Computed values

AuCuCd2Pb2 in F222 by SevenNet-l3i5 (machine-learned potential) → ΔEf 0.0 eV/atom
BiNbN2Cl2 in Cmmm by DFT (PBE) → ΔEf -0.4 eV/atom
WReS2Te2 in P-6m2 by DFT-LDA (remark: doubtful: it includes the strain energy of another functional's geometry) → ΔEf -0.4 eV/atom
K4ScTaCl12 in R-3m by DFT (PBE) → ΔEf -2.0 eV/atom
Pb2HfTiO6 in Pmm2 by DFT (PBE) → ΔEf -2.4 eV/atom
Sn2SSeTe2 in P3m1 by DFT-LDA (remark: doubtful: it includes the strain energy of another functional's geometry) → ΔEf -0.1 eV/atom
defect pyrochlore SbAgO3 by DFT-LDA → ΔEf -1.2 eV/atom
Nb3Mo3CoAg in R3 by DFT (PBEsol) (remark: doubtful: it includes the strain energy of another functional's geometry) → ΔEf 0.2 eV/atom
Sr2HfPbO6 in I4/m by r2SCAN meta-GGA (remark: doubtful: it includes the strain energy of another functional's geometry) → ΔEf -2.8 eV/atom
RuAsI in P-6m2 by optB88-vdW (remark: doubtful: it includes the strain energy of another functional's geometry) → ΔEf 0.1 eV/atom
Sn4PbGe3 in P3m1 by SevenNet-l3i5 (machine-learned potential) → ΔEf 0.1 eV/atom
SrCaBi in I4/mmm by AM05 (remark: doubtful: it includes the strain energy of another functional's geometry) → ΔEf -0.7 eV/atom
SnGeBi4Te8 in C2/m by vdW-DF-C09 → ΔEf -0.2 eV/atom
Ba3ZrTi2O9 in Pmm2 by r2SCAN meta-GGA → ΔEf -3.5 eV/atom
Ca2LaVO6 in P21/c by PBE+U → ΔEf -3.1 eV/atom
Be2Cd2HgSe5 in P3m1 by PET-MAD-S 1.6 (machine-learned potential) → ΔEf -0.6 eV/atom
Si3C2Ge in P3m1 by rev-vdW-DF2 → ΔEf 0.1 eV/atom
CrMoN2 in Pmm2 by MACE-MPA-0 (machine-learned potential) → ΔEf -0.4 eV/atom
AgY3S3TeSe in P-6 by DFT (PBE) (remark: doubtful: it includes the strain energy of another functional's geometry) → ΔEf -1.2 eV/atom
TiTaRuCu in F-43m by DFT (PBE) → ΔEf -0.2 eV/atom
HfZrNi2Al2 in Amm2 by PET-OMat-S (machine-learned potential) → ΔEf -0.6 eV/atom
PbSrNF in R3m by DFT (PBEsol) → ΔEf -1.5 eV/atom
Fe2NiF6 in P42/mnm by PBE+U → ΔEf -2.5 eV/atom
Zr3Si3N8 in R-3m by SevenNet-0 (machine-learned potential) → ΔEf -1.0 eV/atom
Al6SbAs5 in P3m1 by PET-OMat-S (machine-learned potential) → ΔEf -0.4 eV/atom
Bi3SbSe3Te3 in R3m by PET-OMat-S+D3(BJ) (machine-learned potential) → ΔEf -0.3 eV/atom
Cu2ZrWO6 in R-3 by DFT (PBEsol) → ΔEf -1.9 eV/atom
wurtzite SiGe in P63mc, started as wurtzite by rVV10 (remark: doubtful: it includes the strain energy of another functional's geometry) → ΔEf 0.0 eV/atom
Cd2SSe in P3m1 by DFT (PBE) → ΔEf -0.6 eV/atom
LiIn3 in P63/mmc by r2SCAN meta-GGA → ΔEf -0.2 eV/atom
Ga2Al2Sb3As in R3m by DFT (PBE) → ΔEf -0.2 eV/atom
LaBiFe2O6 in R32 by r2SCAN meta-GGA (remark: doubtful: it includes the strain energy of another functional's geometry) → ΔEf -2.0 eV/atom